{"formula": "CuBiF8", "sg": "P21/c", "xc": "HSE06+D3", "maximum local magnetic moment [μB]": 1.29, "Js [T]": 0.00, "ferromagnetic stabilization energy relative to the lowest competing magnetic order [meV per magnetic atom]": -103}
{"formula": "HgMg3BaTe5", "sg": "P213", "xc": "r2SCAN+rVV10", "volumetric mass density [g/cm^3]": 5.01, "cohesive energy per atom [eV per atom]": 3.11}
{"formula": "ZnBeSnSiN4", "sg": "I-4", "xc": "r2SCAN meta-GGA", "total magnetic moment per atom [Bohr magnetons per atom]": 0.00}
{"formula": "Pt7Au3Se20", "sg": "C2/m", "xc": "r2SCAN+rVV10", "calculated electronic band gap [eV]": 0.00}
{"formula": "Cr18Si5O33(CH3)5(BO3)", "sg": "P3", "xc": "r2SCAN+U+rVV10", "volumetric mass density [g/cm^3]": 3.43, "formation energy with respect to competing phases [meV/atom]": 43}
{"formula": "(0001) TlNi2GeO7As surface", "sg": "R-3", "xc": "r2SCAN+U+rVV10", "VBM depth below vacuum [eV]": 5.82}
{"formula": "Ir8SnSi13S11", "sg": "P1", "xc": "HSE06 hybrid DFT", "calculated electronic band gap [eV]": 1.02}
{"formula": "(110) Ni3Zr3Sb4 surface", "sg": "I-43d", "xc": "the study of adsorption in HSE06 (starting from r2SCAN's structures)", "ΔE_C* (HSE06) [eV]": 2.32}